Calculated properties

r2SCAN, of the electrons alone, at long wavelengths run on Sr2Al6O11 (Pnnm) finished: refractive index = 1.700, birefringence = 0.011
r2SCAN run on MoSi (P4/nmm) finished: formation energy = -0.37 eV/atom
r2SCAN+rVV10 run on NbMo2Ga2 (P4/mbm) finished: volume = 15.5 Å³/atom
DD-r2SCANH run on NaErCl4 (P2/c) (remark: 4f levels left out) finished: theoretical band gap = 8.30 eV
r2SCAN run on Ba2NbO(PO4)2F (P21) finished: volume = 15.4 Å³/atom
r2SCAN run on zinc-blende GeSi, neutral Si vacancy finished: change of the net moment by a vacancy = 0.00 μB
r2SCAN run on Mg3Nb2O8(010) slab (C2/m), another cut (remark: may be polar) finished: surface energy = 2.27 J/m2
the study of doping limits (r2SCAN, against HSE06's band edges) run on Cu2B2Te3Se (C2) finished: n-type doping limit below the conduction-band bottom = 1.62 eV, p-type doping limit above the valence-band top = -1.10 eV
r2SCAN run on Mg3Pd3Zn2 (Immm) finished: formation energy = -0.57 eV/atom
the study of doping limits (r2SCAN, against HSE06's band edges) run on ilmenite-type lithium metaarsenate finished: n-type doping limit below the conduction-band bottom = 1.88 eV, p-type doping limit above the valence-band top = 1.73 eV
r2SCAN+U+rVV10 run on NiPt3O6 (Cmmm) finished: formation energy = -0.80 eV/atom
PBE0 run on K4Hf5O12 (P-3m1) finished: band gap by PBE0 = 5.46 eV